Computed values

(101) face of alpha-cristobalite SiO₂ carrying 4.9 hydroxyls per square nanometre as single silanols, surface O atom (bonded to Si, and to In of the adsorbate; accepting an H bond from O; 0.3 Å below the adsorbate-free surface's top heavy atom) beside the adsorbed product of the step O-InMe2* + O3 → O-InMe(CH2-OOOH)* (earlier: InMe3 binds at O-H and loses Me as CH4), surface coverage 0.61 nm⁻² / r2SCAN+rVV10 (remark: the product may have lower forms) / oxygen–silicon bond length: 1.59 Å / O–In bond length to the adsorbate: 2.11 Å / H···acceptor distance of the hydrogen bond accepted from O: 1.55 Å